Simulation summary

| Formula | Space group | Case | Functional | Remark | Result |
|---|---|---|---|---|---|
| TiN(111) with a complete NH monolayer at the would-be N positions | - | C atom (bonded to 2 H, C and Al; one of 3 alike) of intact adsorbed AlEt3, adsorption density 1.08 nm⁻² | r2SCAN ΔSCF on r2SCAN+rVV10 geometries | not checked against measurements; an idealized termination | initial-state part of the C 1s shift (relative to C bonded to 2 H, C and Al in gaseous AlEt3, after adding the adsorbate-free surface's work function) -1.70 eV |
| InAl3As4 | P-43m | vanadium (V, which isn't a vacancy) on In's site, an ordered alloy | DFT (r2SCAN) | - | QTAIM charge of the V atom with the defect in the +1 charge state 1.29 e; QTAIM charge of the V atom with the defect in the 0 charge state 1.25 e; QTAIM charge of the V atom with the defect in the -1 charge state 1.12 e |
| substitutional As on the Al site near the interface of Al₂O₃ on cation-terminated In₀.₅Ga₀.₅As(001) | - | 1.5 Å into the amorphous Al2O3 from interface 1, the upper cation-terminated (001) face of In0.5Ga0.5As against Al2O3, at a site bonded to 4 O | TASK | one site in one model; one charge is only metastable; includes a wider rearrangement of the stack; not converged with the cell's size; the same calculation in HSE06 missed its lab check | (0/-2) charge transition level above the VBM of In₀.₅Ga₀.₅As 1.55 eV; (-1/-2) charge transition level above the VBM of In₀.₅Ga₀.₅As 1.58 eV |
| additional C atom in a-W₆₄B₂₀N₁₆ | - | zero-point energy omitted, average of the model structures | DFT (r2SCAN) | not checked against measurements; a cell of the glass isn't fully settled; a site's energy may be too low, if the glass itself settled; a most stable site has a host atom moved to another place, and a lower one may have been missed; a learned potential made the glass | dissolution energy at the most stable site, per atom, with diamond as reference -0.36 eV |
| fragmentation of surface-bound Mo(NH₃)(PF₃)₂ into surface-bound Mo(NH₃)(PF₃) and PF₃ on the (001) face of beta-Mo₂N terminated by molybdenum and nitrogen | - | - | harmonic transition-state theory on r2SCAN+rVV10//rev-vdW-DF2 | the same calculation in rev-vdW-DF2 missed its lab check on barriers; the path may rise further; only an estimate, as no saddle converged; further bonds break past the saddle | log10(k_f/s⁻¹) at 200 °C 6.8; log10(k_f/s⁻¹) at 300 °C 8.2; log10(k_f/s⁻¹) at 400 °C 9.2; log10 of the reverse reaction rate per site in s⁻¹ at unit coverages and 300 °C 13.1 |
| AlN:Ca (rock salt, 12.5 cation% Ca, 4.17% of N sites vacant for charge compensation) | - | no applied stress, one SQS realization with cell contents Al₄₂Ca₆N₄₆ | r2SCAN+rVV10 | this method missed its lab check | energy above the wurtzite phase 295.9 meV per formula unit |
| Zn3 cluster on Rh(111) | - | lowest-energy isomer identified, without surface reaction | DFT (PBEsol) | the same calculation in r2SCAN+rVV10 missed its lab check | energy per atom to break the cluster up completely into isolated adatoms on the surface 0.10 eV; single-atom removal energy, referenced to an isolated adatom on the surface 0.23 eV; excess energy per atom relative to the bulk metal -0.52 eV; per-atom atomisation energy of the adsorbed cluster into gas-phase atoms, leaving the clean slab 2.10 eV |
| VN | P6̄m2 | Cl hopping between interstitial positions, resting state: Cl_N + kicked-out N | r2SCAN+rVV10 on rescaled r2SCAN geometries | not checked against measurements; the lowest interstitial has a host atom off its site, which may take a high barrier to reach; in the undisturbed crystal it would dissolve less, bind to vacancies much more strongly and perhaps move faster; the small cell strains the interstitial, raising its energy; the small cell strains the saddle, raising its energy; a lower path may have been missed | migration energy for three-dimensional diffusion excluding zero-point energy 5.23 eV; migration energy E_m for three-dimensional diffusion including r2SCAN ZPE 5.21 eV |
| reaction Ru(tmm)(CO)3* → Ru(tmm)(CO)2* + CO* on Ru(10-15) precovered with 8.9 CO per nm² | - | 1.69 nm² cell, tmm: trimethylenemethane | harmonic transition-state theory on r2SCAN+rVV10//rev-vdW-DF2 | the same calculation in rev-vdW-DF2 missed its lab check on clean surfaces' barriers; an adsorbed state may be short-lived; may be too fast, as any rise to the separated fragments isn't counted | log10(k_f/s⁻¹) at 200 °C 11.8; log10(k_f/s⁻¹) at 300 °C 11.9; log10(k_f/s⁻¹) at 400 °C 12.0 |
| aminated m-HfO₂(001) (μ-NH₂: 3.8 per nm², μ-OH: 3.8 per nm²) | - | recoil ejection of O from the surface, momentum imparted along the outward normal to O lying 2.63 Å below the uppermost atom and held to the surface by 3 O-Hf bonds, 1.06 nm² surface cell at 0 K | DFT (r2SCAN) | - | ⟨d(O-Hf)⟩ to the surface before the kick 2.11 Å; net Bader charge of the kicked oxygen atom prior to recoil -1.31 e; average net atomic charge (Bader) per Hf atom bonded to it before the recoil is applied 2.60 e |
| amorphous In-Ga-Zn oxide (In:Ga:Zn = 1:2:1) | - | O atom (bonded to 2 In and 1 Ga; 3.48 Å from the defect) at interstitial H (charge -1; as H on metal; nearest metals Zn at 1.6 Å, Zn at 1.8 Å, Zn at 2.9 Å, In at 3.3 Å and Ga at 3.5 Å) | DFT (r2SCAN) | such values missed their lab check; a learned potential made the glass; usually not the lowest form at this charge; includes a lasting rearrangement of the glass | C_Q(¹⁷O) 5.37 MHz; electric field gradient asymmetry parameter 0.28 |
| gas-phase ligand exchange Cu(P(CH3)3)(acac) + AlH3 → CuH(P(CH3)3) + AlH2(acac) | - | acac: acetylacetonate | ωB97X-D3(BJ) | - | change in entropy from reactants to products at 298 K and 1 bar -3.4 J/(mol K) |
| Ti₅Si₃ | P6₃/mcm | Nb hopping between interstitial positions | RPBE on r2SCAN geometries | not checked against measurements | activation energy for migration in the [001] direction 0.89 eV; barrier to long-range 3D migration 3.01 eV; highest saddle-point energy along the Nb diffusion path relative to bulk Nb 3.68 eV; true interstitial energy above the ground-state configuration on a host lattice site 0.27 eV; interstitial migration energy E_m along a path that never takes a substitutional site 0.62 eV |
| β-Si₃N₄ | P6₃/m | Pb_Si defect, zero net charge | HSE06 (partly with r2SCAN force constants) + T-matrix | not checked against measurements; this method makes the pure crystal's conductivity far too high | ν_res, lowest resonant scattering frequency of phonons, sharp or broad, from phase shifts 2.6 THz |
| (2×2) phase of fcc-site O on Ir(111) at 1/4 ML coverage | - | surface Ir atom (bonded to O and 9 Ir, and to O of the adsorbate; 1.1 Å below the adsorbate-free surface's top heavy atom; one of 2 alike) beside intact adsorbed HCHO, adsorption density 0.98 nm⁻² | r2SCAN on r2SCAN+rVV10 geometries | at best metastable, as a reacted form is lower | ground-state partial charge on Ir from Bader analysis 0.42 e; QTAIM charge of Ir in the presence of the core hole, including the hole's charge 0.24 e |
| CuAu-type InGaAs₂ | - | Brᵢ defect, ordered phase of the alloy, lowest-energy point on the hopping path | DFT (r2SCAN) | not checked against measurements | relaxation volume ΔV_rel of the -1 charge state, Fermi energy at the valence band edge 26.8 Å^3; relaxation volume at charge -1, Fermi level at the bottom of the conduction band 11.4 Å^3 |
| Ga-Zn-O in the amorphous phase (Ga:Zn at. ratio 5:1) | - | Zn atom (with a share of the trapped electrons; neighbours O at 1.94, 2.05 and 2.31 Å; nearest metal Ga at 2.49 Å; 3.03 Å from the defect) at interstitial H (charge -1; as a hydroxyl; nearest metals Ga at 2.4 Å, Ga at 2.5 Å, Ga at 2.5 Å, Ga at 2.6 Å and Zn at 2.6 Å) | LAK on r2SCAN geometries | such values missed their lab check; a learned potential made the glass; metals trap two of the electrons; includes a lasting rearrangement of the glass | ⁶⁷Zn NMR quadrupolar coupling parameter C_Q 31.2 MHz; electric field gradient asymmetry parameter 0.59 |
| α-Al₂O₃ | - | (Y_Al + Ga_Al) complex, charge -1, spin 1/2, about C1 symmetry, nucleus: O with 3 Al at 1.83 to 1.97 Å and 1 Ga at 1.88 Å, 1.88 Å from the atom with the most spin | DD-PBE0 on HSE06 geometries | this charge is never the stable one | isotropic hyperfine parameter a for ¹⁷O -57.3 MHz; ¹⁷O anisotropic HFCC A_aniso (A∥ = A_iso + 2A_aniso) -5.77 MHz; ¹⁷O nuclear quadrupole coupling e²Qq/h 2.39 MHz; Voronoi spin population of the atom 0.034 electrons |
| amorphous In-Ga-Zn-O (In:Ga:Zn = 3:2:1) | - | Ga atom (neighbours O at 1.83, 1.83, 1.86 and 1.92 Å; nearest metal Zn at 2.90 Å; 2.47 Å from the defect) at interstitial H (charge +1; as a hydroxyl; nearest metals Ga at 2.5 Å, In at 2.6 Å, Ga at 2.6 Å, In at 2.7 Å and In at 2.8 Å) | r2SCAN ΔSCF | not checked against measurements; a learned potential made the glass; without the cell's charged background, about 0.2 eV higher per unit of positive charge | Ga 2p core-level shift (CLS) from the mean Ga binding energy in the pristine film -0.07 eV |
| [CuI₂(H₂O)₃] (solvent: water) | - | five-coordinate square pyramid, doublet state | B3LYP-D4/C-PCM with 12 explicit outer waters | - | average Cu–I bond length 2.670 Å; average copper–water bond length 2.147 Å; number of hydrogen bonds donated to outer-sphere water molecules 6; H-bond count with outer waters (solute as acceptor) 4 |
| the reaction SiH2I2* → SiHI2* + H* on Si-terminated TaSi2(10-12) precovered with 7.9 CH3O per nm² | - | 1.53 nm² cell | r2SCAN+rVV10//rev-vdW-DF2 | the same calculation in rev-vdW-DF2 missed its lab check on clean surfaces' barriers; the surface itself rearranges; the layer rearranges into a lower form than its reference; an adsorbed state may be short-lived; it may split as it lands; the layer has a lower arrangement that the search missed; counts from the reactant's rearranged layer; the top may be too high, as its layer is in a higher form than the reactant's; the search may have missed a lower arrangement of the layer; may include a further rebuilding of the surface | barrier height from the adsorbed reactant to the transition state 1.56 eV |
| TiAl | P4/mmm | free-standing 1.27 nm thick (110) film, indices of the four-atom cell, 9 atomic layers, both faces Al-terminated, 300 K, current along [1-10] | PBEsol on rescaled r2SCAN geometries | not checked against measurements; a lower magnetic state may have been missed | width-normalized ballistic conductance at ΔE_F = -0.2 eV 12.9 G₀/nm; width-normalized ballistic conductance at ΔE_F = -0.1 eV 11.7 G₀/nm; width-normalized ballistic conductance at ΔE_F = +0.1 eV 11.1 G₀/nm; width-normalized ballistic conductance at ΔE_F = +0.2 eV 12.1 G₀/nm |
| H_i defect in amorphous In-Ga-Zn oxide, cation ratio In:Ga:Zn = 3:1:1 | - | 168-atom cell, configuration 5 | DD-PBE0 + transition-state theory with r2SCAN prefactors | a learned potential made the glass; the activation energy is too high, to judge by measurements | common logarithm of the defect's diffusion coefficient in cm² s⁻¹, charge state +1, 100 °C -17.6; common logarithm of the defect's diffusion coefficient in cm² s⁻¹, charge state +1, 200 °C -14.1 |
| solution-phase oxidation of the Si-Si linkage of SiH₃-SiH₃ (a molecular cluster representing silicon) by Cl₂ in water | - | extra explicit H2O: 3, etchant: 1 mol/L, mechanism: one-step oxidation | DLPNO-CCSD(T)/CBS//B3LYP-D4 plus ωB97M-V/SMD solvation | this method missed its lab check | Gibbs free energy of association of the separated reactants into the reactant complex at 25 °C 30.4 kJ/mol; Gibbs energy of the transition state relative to the separated reactants (Si-O forms, Si-Cl forms, Si-Si breaks, Cl-Cl breaks and 2 H transfers, 25 °C) 101.4 kJ/mol; free energy of the product complex with respect to the isolated reactants at 25 °C -349.6 kJ/mol |